With r2SCAN on HSE06 geometries, we obtain for a defect pair of strontium at the zirconium position and carbon at the oxygen position (SrZr–CO) in monoclinic ZrO2 in P2_1/c (charge -1, spin 1/2, on the O site with 3 Zr at a mean 2.09 Å, about C1 symmetry, nucleus: O with 3 Zr at 2.04 to 2.16 Å, 2.73 Å from the atom with the most spin) (remark: in a test radical the isotropic part was over 25% off the all-electron value) an isotropic hyperfine parameter a for ¹⁷O of -11.1 MHz and an axial component of the ¹⁷O hyperfine tensor, (A∥ − A_iso)/2 of -4.23 MHz. With DFT-HSE06, we obtain for a defect pair of nitrogen at the oxygen position and nitrogen at the oxygen position (NO–NO) in HfZrO4 in Pc (polar orthorhombic phase, Hf and Zr in alternate (001) planes, charge -1, spin 1/2, on the O site with 2 Hf and 1 Zr at a mean 2.11 Å and the O site with 2 Hf and 2 Zr at a mean 2.19 Å, about C1 symmetry, nucleus: O with 2 Zr at 2.02 to 2.22 Å and 1 Hf at 2.11 Å, 2.86 Å from the atom with the most spin) (remark: this charge is never the stable one) an isotropic hyperfine parameter a for ¹⁷O of -9.34 MHz, an axial component of the ¹⁷O hyperfine tensor, (A∥ − A_iso)/2 of -3.69 MHz, a spin-up minus spin-down electron count in the atom's Voronoi cell of 0.020 electrons, a s-projected spin magnetization within the atom's PAW sphere of 0.001 electrons and an integrated p spin density inside the atomic PAW sphere of 0.018 electrons. Calculations on a silver interstitial (Ag_{i}) in monoclinic HfO2 in P2_1/c (charge +2, spin 1/2, about Ci symmetry, nucleus: O with 1 Ag at 2.07 Å and 3 Hf at 2.13 to 2.23 Å, 2.07 Å from the atom with the most spin, mean of 2 alike) with DD-PBE0 on HSE06 geometries yield an isotropic hyperfine parameter a for ¹⁷O of -30.1 MHz, an axial component of the ¹⁷O hyperfine tensor, (A∥ − A_iso)/2 of -26.7 MHz, a ¹⁷O quadrupole coupling constant of -4.41 MHz and a spin-up minus spin-down electron count in the atom's Voronoi cell of 0.153 electrons. Calculations on Rh on In's site in bixbyite In2O3 in Ia-3 (charge +2, spin 1, on the In site with 6 O at a mean 2.18 Å, about Ci symmetry, nucleus: O with 1 Rh at 1.87 Å and 3 In at 2.28 to 2.45 Å, 1.87 Å from the atom with the most spin, mean of 2 alike) with DFT-HSE06 yield an isotropic hyperfine parameter a for ¹⁷O of -12.4 MHz, an axial component of the ¹⁷O hyperfine tensor, (A∥ − A_iso)/2 of 13.2 MHz, a ¹⁷O quadrupole coupling constant of -2.86 MHz, an asymmetry parameter η of 0.35, a spin-up minus spin-down electron count in the atom's Voronoi cell of 0.311 electrons and a s-projected spin magnetization within the atom's PAW sphere of 0.005 electrons. Calculations on a defect pair of zirconium at the gallium position and calcium at the gallium position (ZrGa–CaGa) in beta-Ga2O3 (charge +1, spin 1/2, on the Ga site with 6 O at a mean 2.00 Å and the Ga site with 6 O at a mean 2.00 Å, about C1 symmetry, nucleus: O with 3 Ga at 1.86 to 1.95 Å, 2.74 Å from the atom with the most spin) with DD-PBE0 on HSE06 geometries yield an isotropic hyperfine parameter a for ¹⁷O of -9.06 MHz, an axial component of the ¹⁷O hyperfine tensor, (A∥ − A_iso)/2 of -7.59 MHz, a ¹⁷O quadrupole coupling constant of 6.74 MHz and a spin-up minus spin-down electron count in the atom's Voronoi cell of 0.040 electrons. With PBEsol on HSE06 geometries, we obtain for a defect pair of strontium at the lanthanum position and hafnium at the lanthanum position (SrLa–HfLa) in A-type La2O3 (charge +1, spin 1/2, about C1 symmetry, nucleus: O with 1 O at 2.42 Å and 5 La at 2.66 to 2.81 Å, with the most spin) (remark: a lower, rearranged state exists) an isotropic hyperfine parameter a for ¹⁷O of -36.8 MHz, an axial component of the ¹⁷O hyperfine tensor, (A∥ − A_iso)/2 of -83.7 MHz, a ¹⁷O quadrupole coupling constant of -9.19 MHz and a spin-up minus spin-down electron count in the atom's Voronoi cell of 0.574 electrons. Calculations on Ge on Si's site next to S on O's site in alpha-quartz SiO2 in P3221 (charge +1, spin 1/2, about C1 symmetry, nucleus: O with 2 Si at 1.58 to 1.63 Å, 3.0 Å from the atom with the most spin) with DFT-HSE06 yield an isotropic hyperfine parameter a for ¹⁷O of -2.50 MHz, an axial component of the ¹⁷O hyperfine tensor, (A∥ − A_iso)/2 of -5.63 MHz, a ¹⁷O quadrupole coupling constant of -5.36 MHz, an asymmetry parameter η of 0.33, a spin-up minus spin-down electron count in the atom's Voronoi cell of 0.031 electrons and a s-projected spin magnetization within the atom's PAW sphere of 0.001 electrons. With DD-PBE0 on HSE06 geometries, we obtain for a defect pair of magnesium at the aluminum position and magnesium at the aluminum position (MgAl–MgAl) in θ-Al2O3 (charge 0, spin 1, on the Al site with 6 O at a mean 1.93 Å and the Al site with 6 O at a mean 1.93 Å, about Ci symmetry, nucleus: O with 3 Al at 1.77 to 1.88 Å, 2.61 Å from the atom with the most spin, mean of 2 alike) an isotropic hyperfine parameter a for ¹⁷O of -6.00 MHz, an axial component of the ¹⁷O hyperfine tensor, (A∥ − A_iso)/2 of -4.16 MHz, a ¹⁷O quadrupole coupling constant of 3.98 MHz and a spin-up minus spin-down electron count in the atom's Voronoi cell of 0.044 electrons.